{"compound": "ordered YAs0.75Sb0.25", "space_group": "Cmmm", "method": "DFT (PBEsol)", "density of states within about 0.2 eV of the Fermi energy [states/eV per atom]": 0.124, "G_H [GPa]": 48.45, "Young's modulus (Voigt–Reuss–Hill average) [GPa]": 120.3, "Poisson's ratio ν_H in the Hill approximation": 0.241, "polycrystalline longitudinal elastic wave velocity v_l [km s⁻¹]": 4.931, "polycrystalline shear wave velocity [km s⁻¹]": 2.879}
{"compound": "Ni2Co5Mn", "space_group": "I4/mmm", "method": "MS-B86bl", "density of states within about 0.2 eV of the Fermi energy [states/eV per atom]": 0.511, "spin polarisation in the vicinity of the Fermi level [%]": -37.64, "highest spin magnetic moment among all atomic sites [μ_B]": 3.343}
{"compound": "MoTaSi2P2", "space_group": "P4mm", "method": "AM05", "density of states within about 0.2 eV of the Fermi energy [states/eV per atom]": 0.352}
{"compound": "Pt2Co3Rh", "space_group": "P2/m", "method": "DFT (PBEsol)", "density of states within about 0.2 eV of the Fermi energy [states/eV per atom]": 1.302, "spin polarisation in the vicinity of the Fermi level [%]": -39.29, "G_H [GPa]": 122.7, "Young's modulus (Voigt–Reuss–Hill average) [GPa]": 315.4, "highest spin magnetic moment among all atomic sites [μ_B]": 1.833, "Poisson's ratio ν_H in the Hill approximation": 0.285}